- In<sub>4</sub>MgCaS<sub>8</sub> (R3m), positive charge carriers (holes): HSE06 + SOC (S²σ/τ)_max at room temperature 17 ×10¹⁰ W/(m K² s), (S²σ/τ)_max at T = 600 K 30 ×10¹⁰ W/(m K² s), (S²σ/τ)_max at T = 900 K 37 ×10¹⁰ W/(m K² s)
- pseudocubic cadmium indium selenide: r2SCAN and r2SCAN+rVV10 (remark: signs depend on the cell's orientation) linear electrooptic coefficient r63 (ionic term) -0.95 pm/V, linear electrooptic coefficient r41 (ionic term) -0.53 pm/V
- Y<sub>5</sub>Si<sub>3</sub> (P6<sub>3</sub>/mcm), at T = 600 K: r2SCAN cubic anharmonic force as a percentage of the harmonic force at classical thermal displacements 21, Γ<sub>4ph</sub> as a percentage of Γ<sub>total</sub> for heat-carrying phonons 14, tunnelling contribution as a percentage of thermal conductivity 10
- SnBeAg<sub>2</sub>Se<sub>4</sub> (I-4): r2SCAN (remark: signs depend on the cell's orientation) second-order nonlinear coefficient d<sub>31</sub> 71.7 pm/V, second-order nonlinear coefficient d<sub>14</sub> 70.9 pm/V